First-principles data

optB88-vdW//rev-vdW-DF2 gives adsorbed O atom on Si-terminated t-WSi2(112) (remark: the same calculation in rev-vdW-DF2 missed its lab check; the surface itself rearranges) a formation energy ΔE_f with respect to gaseous H2O and H2 of -1.07 eV.
r2SCAN+rVV10//rev-vdW-DF2 predicts that Ta(CO)3 on Si-terminated TaSi2(10-12) (remark: the same calculation in rev-vdW-DF2 missed its lab check) has a formation energy (reference phases: Ta(s), CH4(g), H2O(g), H2(g)) of 4.83 eV.
RPBE//rev-vdW-DF2 gives MoCp(CO) adsorbed on Mo(111) (remark: the same calculation in rev-vdW-DF2 missed its lab check) a formation energy (reference phases: Mo(s), CH4(g), H2O(g), H2(g)) of 6.77 eV.
rev-vdW-DF2 gives TiCp adsorbed on Al-terminated γ-TiAl(110) (remark: this method missed its lab check) a formation energy E_f with respect to solid titanium and gaseous CH4 and H2 of 3.79 eV.